DFT results

Compound	Space group	Case	Functional	Remark	Result
three-pulse thermal ALD process for IrAl with Ir(CH2CHCH2)(CO)3 first, Al(CH3)2Cl second and H2 third on Al- and Ir-co-terminated IrAl(110)	-	doses: 10 Pa for 2 s then 100 Pa for 10 s then 100 Pa for 10 s, with 5 s purges	a mean-field microkinetic model on RPBE//rev-vdW-DF2 (worse than guessing on published processes)	this model missed its lab check; growth from the precursor alone may be false; the model has no sink for the precursor's carbon, so any that stays limits growth; no growth of IrAl, with solid C favoured; that may be false, as this functional puts deposition too far uphill	net Al loading per cycle at T = 100 °C 0.00 atoms/nm²; net Ir loading per cycle at T = 100 °C 0.00 atoms/nm²
indium gallium zinc oxide (ZnInGaO4)	R3m	Mn-for-Zn substitution (Mn_Zn)	DD-RSH-CAM	this method missed its lab check on levels	ZPL for capture of a valence-band hole (initial charge state 0) 2.70 eV; Franck–Condon relaxation energy on hole trapping by the 0 charge state 1.59 eV; average phonon energy ⟨ħω⟩ for hole trapping at a defect of charge 0 55 meV; lower-bound Huang-Rhys factor for capture of a hole by the defect with charge 0 28.7; classical activation barrier to radiationless hole capture at a centre of charge 0 0.19 eV; luminescence band maximum for radiative capture of a hole by the defect with charge 0 1.11 eV
non-crystalline In-Zn oxide of metal composition In:Zn = 1:3	-	O atom (bonded to 1 In and 3 Zn; to 1 In and 4 Zn without the defect; 2.60 Å from the defect) at interstitial H (charge -1; as H on metal; nearest metals Zn at 1.6 Å, Zn at 1.7 Å, Zn at 2.6 Å, Zn at 2.6 Å and Zn at 2.8 Å)	LAK on r²SCAN geometries	such values missed their lab check; a learned potential made the glass; usually not the lowest form at this charge; includes a lasting rearrangement of the glass	nuclear quadrupole coupling constant C_Q of ¹⁷O 2.02 MHz
cobalt disilicide (CoSi2)	Fm-3m	fluorite structure, (001)[110] shear, other stress components relaxed	r²SCAN	not checked against measurements; approximate; only a few wavevectors were tested	Cauchy stress at the first lattice instability (soft-phonon type) 9.76 GPa; engineering shear strain at which the crystal first becomes unstable 11.1 %
the gas-phase ion-pair formation e⁻ + Ir(CO)4 → Ir(CO)3⁻ + CO⁺ + e⁻	-	-	B2GP-PLYP-D3(BJ)//ωB97X-D3(BJ)	not checked against measurements	thermochemical onset at 0 K 12.67 eV
wurtzite Al0.75Sc0.25N doped with Mg on 18.8% of cation sites and charge-compensated by vacancies on 6.25% of the N sites	-	stress-free, Al27Sc12Mg9N45 SQS supercell, one configuration	r²SCAN+rVV10	-	mean basal-plane Born effective charge of N (⊥ c) -2.68 e; mean c-axis Born effective charge of N -2.94 e
amorphous In-Ga-Zn-O (In:Ga:Zn = 5:1:6)	-	O atom (bonded to 1 Ga and 3 Zn; 3.88 Å from the defect) at an O vacancy holding one H (charge +1; as H on metal; the missing O was bonded to 1 In, 1 Ga and 2 Zn; nearest metals Ga at 1.8 Å, Zn at 2.0 Å, In at 2.1 Å, Zn at 2.7 Å and Zn at 3.0 Å)	LAK on r²SCAN geometries	such values missed their lab check; a learned potential made the glass	nuclear quadrupole coupling constant C_Q of ¹⁷O 3.88 MHz
isolated Nb atom on defective free-standing ML 1H-NbS2 (one V_S, upper S sublayer)	-	adatom arriving from the upper side, at its relaxed position, 47-atom periodic layer	rev-vdW-DF2	-	adatom-side work function 5.61 eV
a-Si2N2O surface with 1.7 NH2 nm⁻², 3.4 OH nm⁻² and 3.4 NH nm⁻²	-	reaction N-H* + PH2(tBu) → N-PH(tBu)* + H2 (PH2(tBu) = (tert-butyl)phosphine), simulation cell cross-section 1.18 nm²	rev-vdW-DF2//r²SCAN+rVV10	r2SCAN+rVV10 missed its lab check on barriers; its edge-sharing tetrahedra may be unusually reactive; one patch of a glass that a learned potential made; the slab has a lower form	transition-state energy relative to the adsorbed state 2.21 eV; transition-state energy relative to the separated reactants 1.73 eV
single Ru adatom on the Co(0001) surface whose outermost layer is one-quarter Zr	-	-	RPBE	the added element's arrangement is assumed	energy change for site exchange with a surface atom -0.248 eV
copper (Cu)	Fm-3m	interstitial H atom (H_i), P_H2 = 1 bar, solid solution only, compounds not considered	RPBE on rescaled r²SCAN geometries	-	base-10 logarithm of the solid solubility of hydrogen at 100 °C in atoms per matrix atom -10.9; base-10 logarithm of the solid solubility of hydrogen at 400 °C in atoms per matrix atom -7.5; base-10 logarithm of the solid solubility of hydrogen at 800 °C in atoms per matrix atom -5.9
amorphous In-Ga-Zn-O (In:Ga:Zn = 3:1:1)	-	O atom (bonded to 2 In and 2 Ga; 3.56 Å from the defect) at an O vacancy holding one H (charge -1; as H on metal; the missing O was bonded to 3 In; nearest metals In at 1.8 Å, In at 1.9 Å, In at 2.1 Å, Ga at 3.5 Å and In at 3.7 Å)	LAK on r²SCAN geometries	such values missed their lab check; a learned potential made the glass; it may ionize in a larger cell; metals trap two of the electrons, and in HSE06 such forms are almost never as stable as charge +1	nuclear quadrupole coupling constant C_Q of ¹⁷O 3.65 MHz
single gas-phase pair of neutral C and Al atoms	-	state: lowest found, energy reference: free atoms	scalar-relativistic CCSD(T)	not checked against measurements	interaction potential at an internuclear distance of 1.3 Å 4.618 eV; interaction potential at an internuclear distance of 1.4 Å 1.605 eV; interaction potential at an internuclear distance of 1.5 Å -0.373 eV; interaction potential at an internuclear distance of 1.6 Å -1.821 eV
fragmentation pathway [SbOF3]⁺ → SbOF2 + [F]⁺ (gas phase)	-	-	ωB97M-V//ωB97X-D3(BJ)	not checked against measurements; unsure, as CCSD(T) disagrees	dissociation energy at 0 K 9.45 eV
single Sr atom on freestanding graphene with a divacancy whose 4 edge carbons each bind a single H	-	at the site of strongest binding	r²SCAN+rVV10	-	absolute out-of-plane displacement from the sheet mid-plane 1.60 Å; net atomic charge of Sr from Bader analysis 1.52 e; m_Hirshfeld(Sr) 0.00 Bohr magnetons; total spin moment M_tot 0 Bohr magnetons; shortest Sr-C distance 2.70 Å
carbon (C)	Fd-3m	interstitial Li atom (Li_i), charge state -1, free-carrier scattering neglected, defect concentration 1 × 10²⁰ cm⁻³	HSE06 (partly with r²SCAN force constants) + T-matrix and Boltzmann transport	the same calculation in r2SCAN missed its lab check on dopants that give free carriers; from a small supercell, whose images affect the defect strongly	mean inverse phonon lifetime at 4 THz from defect-induced force-constant changes alone 0.19 ns⁻¹; mean inverse phonon lifetime at 6 THz from defect-induced force-constant changes alone 1.1 ns⁻¹; mean inverse phonon lifetime at 8 THz from defect-induced force-constant changes alone 3.8 ns⁻¹; mean inverse phonon lifetime at 12 THz from defect-induced force-constant changes alone 29 ns⁻¹; mean inverse phonon lifetime at 16 THz from defect-induced force-constant changes alone 100 ns⁻¹; mean inverse phonon lifetime at 24 THz from defect-induced force-constant changes alone 100 ns⁻¹